{"compound": "Sn4Pb", "space_group": "I4/m, no. 87", "method": "PBEsol", "elastic constant C11 [GPa]": 59.97, "elastic constant C12 [GPa]": 42.48, "elastic constant C13 [GPa]": 56.56, "elastic constant C33 [GPa]": 49.21, "elastic constant C44 [GPa]": 16.35}
{"compound": "Zr3SnH", "space_group": "Pm-3m, no. 221", "method": "HSE06", "remark": "doubtful: the cell is unstable against strain in DFT", "elastic constant C11 [GPa]": 114.2, "elastic constant C12 [GPa]": 119.2, "elastic constant C44 [GPa]": 84.49}
{"compound": "ordered TiGa0.5Al0.5", "space_group": "Fm-3m, no. 225", "method": "PBEsol", "remark": "doubtful: the cell is unstable against strain in DFT", "elastic constant C11 [GPa]": 55.18, "elastic constant C12 [GPa]": 153.5, "elastic constant C44 [GPa]": 58.20}
{"compound": "CrMn2Pd", "space_group": "Fm-3m, no. 225", "method": "PBEsol", "remark": "doubtful: the cell is unstable against strain in DFT", "elastic constant C11 [GPa]": 75.63, "elastic constant C12 [GPa]": 131.4, "elastic constant C44 [GPa]": 82.73}
{"compound": "LaNiGa", "space_group": "P-6m2", "method": "MACE-MPA-0 (machine-learned potential)", "elastic constant C11 [GPa]": 78.86, "elastic constant C12 [GPa]": 84.14, "elastic constant C13 [GPa]": 54.17, "elastic constant C33 [GPa]": 59.06, "elastic constant C44 [GPa]": 18.55}
{"compound": "Cu2MoBr6", "space_group": "R-3, no. 148", "method": "rVV10", "remark": "doubtful", "elastic constant C11 [GPa]": 40.56, "elastic constant C12 [GPa]": 45.67, "elastic constant C13 [GPa]": 14.82, "elastic constant C33 [GPa]": 32.89, "elastic constant C44 [GPa]": 5.30}
{"compound": "Au2GeSb", "space_group": "R-3m", "method": "PET-OMAD-S (machine-learned potential)", "remark": "doubtful: it relaxed to a cell whose proportions differ from the given one's by over 8%", "elastic constant C11 [GPa]": 131.8, "elastic constant C12 [GPa]": 86.69, "elastic constant C13 [GPa]": 84.60, "elastic constant C33 [GPa]": 100.1, "elastic constant C44 [GPa]": 26.89}
{"compound": "ZnSc2GeO6", "space_group": "P-3m1, no. 164", "method": "MACE-MPA-0+D3(BJ) (machine-learned potential)", "elastic constant C11 [GPa]": 161.1, "elastic constant C12 [GPa]": 117.1, "elastic constant C13 [GPa]": 39.53, "elastic constant C33 [GPa]": 74.48, "elastic constant C44 [GPa]": -9.85}